AgBiP2S6 (monolayer, CuInP2S6-type), upward dipole, relaxed starting from a polar structure by r²SCAN+rVV10 (remark: this method missed its lab check; it has no polar well) => out-of-plane displacement of the mobile cation from the layer midplane, positive upward 0.128 Å
CuGaP2Se6 (monolayer, CuInP2S6-type), upward dipole, relaxed starting from a polar structure by PBEsol (remark: the same calculation in r2SCAN+rVV10 missed its lab check; another form is lower than the polar one) => out-of-plane displacement of the mobile cation from the layer midplane, positive upward 1.236 Å